Compound & Symmetry & Method & λ at the reflectance dip [nm] & Reflectivity at the bottom of the spectral dip [%] \\
\hline
cubic CoY$_{3}$Ca & Pm$\bar{3}$m & r2SCAN & 530 & 50 \\
orthorhombic mercury & Cmmm & r2SCAN & 690 & 27 \\
Ca2Ir2Ge2B & C2/m & r2SCAN & 510 & 36 \\
Ru4Al3Si & R-3m & r2SCAN & 590 & 20 \\
orthorhombic Al$_{4}$CuNiSr$_{2}$ & Amm2 & r2SCAN & 620 & 43 \\
monoclinic Ga$_{2}$Mg$_{3}$Ba$_{2}$ & C2/m & r2SCAN & 660 & 49 \\
Sr3AgAu2 & Cmmm & r2SCAN & 610 & 39 \\
hexagonal SnAuPdLa & P6$_{3}$mc & r2SCAN & 490 & 36 \\
AgSnNb2S4 & P-3m1 & r2SCAN & 550 & 32 \\
cubic ZnAuPdNi & F$\bar{4}$3m & r2SCAN & 630 & 51 \\
BaCaPtSi3 & Fmmm & r2SCAN & 490 & 33 \\
orthorhombic Sc$_{4}$CS$_{2}$ & Cmmm & r2SCAN & 540 & 27 \\
tetragonal Au$_{2}$CaGe$_{2}$ & I4/mmm & r2SCAN & 630 & 40 \\
Mg4Ag3 & R-3 & r2SCAN & 740 & 65 \\
ScFeCoSi2 & I-4m2 & r2SCAN & 500 & 36 \\
tetragonal InPt$_{2}$AcLi & I$\bar{4}$m2 & r2SCAN & 480 & 35 \\
cubic AgBa$_{2}$TeO$_{6}$ & Fm$\bar{3}$m & r2SCAN & 550 & 1 \\
Ba2RhO4 & I4/mmm & r2SCAN & 400 & 13 \\
tetragonal Pd$_{7}$As$_{2}$Te & I4/mmm & r2SCAN & 470 & 41 \\
trigonal La$_{2}$SrAs$_{3}$ & P$\bar{3}$m1 & r2SCAN+rVV10 & 550 & 21 \\
rhombohedral AuRhNi$_{2}$Sc$_{4}$ & R$\bar{3}$m & r2SCAN & 480 & 31 \\
niobium germanium carbide MAX phase & P6$_{3}$/mmc & r2SCAN & 570 & 48 \\
monoclinic SnTeSe$_{4}$ & P2/m & r2SCAN+rVV10 & 710 & 39 \\
monoclinic Y$_{6}$BSe$_{5}$ & C2/m & r2SCAN & 500 & 18 \\
Sc6MgRu5 & Immm & r2SCAN & 430 & 41 \\
Ba2BiHfO6 & I4/m & r2SCAN & 430 & 7 \\
IrZn6 & Fm-3m & r2SCAN & 510 & 35 \\
Ti4CuGaC2 & P-6m2 & r2SCAN & 630 & 43 \\
orthorhombic Nb$_{6}$Ta$_{5}$Hf & Immm & r2SCAN & 540 & 42 \\
NaRe2O2Cl6 & Immm & r2SCAN+rVV10 & 510 & 22 \\
tetragonal InPt$_{2}$Pr$_{2}$ & P4/mbm & r2SCAN & 540 & 46 \\
orthorhombic ZnRh$_{6}$Y$_{5}$ & Immm & r2SCAN & 440 & 35 \\